Simulation summary

According to PET-OMat-S (machine-learned potential), BaCa3Zn2 (P4mm) has a lowest zone-center optical phonon frequency (negative if imaginary) of 41.57 1/cm.
At the PET-OMat-S (machine-learned potential) level, ZrNi$_2$In (#225) (at the lattice parameters of TiNi$_2$In) shows a lowest zone-center optical phonon frequency (negative if imaginary) of 134.8 1/cm.
According to MACE-MPA-0 (machine-learned potential), Sc$_3$RhIn$_2$ (#123) has a lowest zone-center optical phonon frequency (negative if imaginary) of 65.38 1/cm.
At the BEEF-vdW level, In3AlP3Sb (R3m) shows a lowest zone-center optical phonon frequency (negative if imaginary) of 32.88 1/cm.
At the PBEsol level, K$_3$Na$_6$As$_2$P (#71) ((010) plane strained biaxially by +1.5%) shows a lowest zone-center optical phonon frequency (negative if imaginary) of 39.57 1/cm.
According to HSE06+D3, BeS (P-3m1) (on the lattice of BeSe) has a lowest zone-center optical phonon frequency (negative if imaginary) of 168.2 1/cm.
At the r2SCAN level, NbAl (#227) shows a lowest zone-center optical phonon frequency (negative if imaginary) of 204.3 1/cm.
According to PET-OMat-S+D3(BJ) (machine-learned potential), Sc$_4$Y$_3$N$_7$ (#71) has a lowest zone-center optical phonon frequency (negative if imaginary) of 111.5 1/cm, a lattice thermal conductivity (κ$_{xx}$ + κ$_{yy}$ + κ$_{zz}$)/3 at 300 K of 9.923 W m⁻¹ K⁻¹ and a direction-averaged lattice contribution to the thermal conductivity at 300 K with every element isotopically pure of 9.925 W m⁻¹ K⁻¹.